Crystal & Case & Theory & Remark & Initial-state O 1s binding-energy shift from the perfect crystal (one atom 2.0 Å from the defect's centre) [eV] & Initial-state O 1s binding-energy shift from the perfect crystal (one atom 2.5 Å from the defect's centre, the lower in value of 2 sorts there) [eV] & Initial-state O 1s binding-energy shift from the perfect crystal (one atom 2.5 Å from the defect's centre, the higher in value of 2 sorts there) [eV] & Initial-state O 1s binding-energy shift from the perfect crystal (one atom 2.7 Å from the defect's centre) [eV] & Initial-state O 1s binding-energy shift from the perfect crystal (one atom 3.1 Å from the defect's centre, the lower in value of 2 sorts there) [eV] & Initial-state O 1s binding-energy shift from the perfect crystal (one atom 3.1 Å from the defect's centre, the higher in value of 2 sorts there) [eV] \\
\hline
baddeleyite (ZrO₂) & complex formed by La replacing Zr and Cl replacing O, charge +2, on the O site with 3 Zr at 2.05 to 2.16 Å & r2SCAN meta-GGA & such values missed their lab check & 2.20 & 0.16 & 0.37 & 0.12 & 0.37 & 1.25 \\